GaAs, H interstitial defect paired with Te incorporated on the As sublattice, charge 0, C3v symmetry; RPBE at r²SCAN's lattice; bond length H-Ga (at the defect, 64-site cell, one k-point) 1.629 Å